First-principles data

inverse Heusler TiFe2Co by r2SCAN -> permittivity at 633 nm (ε1) 8.4, permittivity at 633 nm (ε2) 26
Mg1 Si2 Y1 in Pnma by r2SCAN -> permittivity at 633 nm (ε1) 5.7, permittivity at 633 nm (ε2) 19
Pd2AgAs in Cmcm by r2SCAN -> permittivity at 633 nm (ε1) -3.9, permittivity at 633 nm (ε2) 17
Al5 Mg1 Sc6 in Cmmm by r2SCAN -> permittivity at 633 nm (ε1) -2.4, permittivity at 633 nm (ε2) 30
Al3 Ir1 La2 in R-3m by r2SCAN -> permittivity at 633 nm (ε1) -6.0, permittivity at 633 nm (ε2) 23
Nb2 Ta2 Ti1 in C2/m by r2SCAN -> permittivity at 633 nm (ε1) -5.1, permittivity at 633 nm (ε2) 12
BaAu2Bi4 in P42/mnm by r²SCAN+rVV10 -> permittivity at 633 nm (ε1) 0.84, permittivity at 633 nm (ε2) 30
CaPt4Tl in F-43m by r2SCAN -> permittivity at 633 nm (ε1) 5.3, permittivity at 633 nm (ε2) 31
Au4 La1 Y5 in P4/mmm by r2SCAN -> permittivity at 633 nm (ε1) -6.7, permittivity at 633 nm (ε2) 11
Au1 C1 Ge1 Sc4 in Cmcm by r2SCAN -> permittivity at 633 nm (ε1) 10, permittivity at 633 nm (ε2) 17
Mg1 Nb2 Ru3 in P4/mmm by r2SCAN -> permittivity at 633 nm (ε1) 16, permittivity at 633 nm (ε2) 31
In4 K1 in I4/mmm by r2SCAN -> permittivity at 633 nm (ε1) -0.28, permittivity at 633 nm (ε2) 26
Au1 N1 V3 in Pm-3m by r2SCAN -> permittivity at 633 nm (ε1) 6.3, permittivity at 633 nm (ε2) 26
Cu3 Pd4 Zr2 in C2/m by r2SCAN -> permittivity at 633 nm (ε1) 5.2, permittivity at 633 nm (ε2) 20
Ge2 Hf2 Ta1 V1 in Immm by r2SCAN -> permittivity at 633 nm (ε1) 1.3, permittivity at 633 nm (ε2) 24
BaMg2Pt3 in P6/mmm by r2SCAN -> permittivity at 633 nm (ε1) -7.9, permittivity at 633 nm (ε2) 13
Eu3 N6 Ta2 in I4/mmm by r2SCAN -> permittivity at 633 nm (ε1) 8.8, permittivity at 633 nm (ε2) 3.4
Ag2 Mg1 Sb1 in I4/mmm by r2SCAN -> permittivity at 633 nm (ε1) -7.4, permittivity at 633 nm (ε2) 16
Ag5 Al2 Ga1 in Pbam by r2SCAN -> permittivity at 633 nm (ε1) -17, permittivity at 633 nm (ε2) 18
La2Zn2Ge in C2/m by r2SCAN -> permittivity at 633 nm (ε1) 2.8, permittivity at 633 nm (ε2) 27
Au3 Ge1 Sn2 in Cmc21 by r2SCAN -> permittivity at 633 nm (ε1) -14, permittivity at 633 nm (ε2) 28
Ni1 P2 V1 in Pnma by r2SCAN -> permittivity at 633 nm (ε1) 9.0, permittivity at 633 nm (ε2) 18
Ga3 Ho1 in P63/mmc by r2SCAN -> permittivity at 633 nm (ε1) -19, permittivity at 633 nm (ε2) 38
LaCu9Al2 in I41/amd by r2SCAN -> permittivity at 633 nm (ε1) -11, permittivity at 633 nm (ε2) 9.4
Ag4 Au5 Mg1 in P4/mmm by r2SCAN -> permittivity at 633 nm (ε1) -17, permittivity at 633 nm (ε2) 6.2
Fe3 Ni2 in Immm by r2SCAN -> permittivity at 633 nm (ε1) -3.4, permittivity at 633 nm (ε2) 22
Au12 Ca2 Pd5 in R-3m by r2SCAN -> permittivity at 633 nm (ε1) -5.0, permittivity at 633 nm (ε2) 17
Ga1 Zn2 in Fd-3m by r2SCAN -> permittivity at 633 nm (ε1) -46, permittivity at 633 nm (ε2) 19
Ca1 Ga1 O5 Te1 in C2/c by r2SCAN -> permittivity at 633 nm (ε1) 3.5, permittivity at 633 nm (ε2) 0.04
Ge4 Ir1 La2 Ru1 in Amm2 by r2SCAN -> permittivity at 633 nm (ε1) -1.4, permittivity at 633 nm (ε2) 13
Fe2 N1 Ru1 Zn1 in P4/mmm by r2SCAN -> permittivity at 633 nm (ε1) 0.58, permittivity at 633 nm (ε2) 21
Cu1 Ir1 Si2 Sr1 in I-4m2 by r2SCAN -> permittivity at 633 nm (ε1) -5.5, permittivity at 633 nm (ε2) 6.3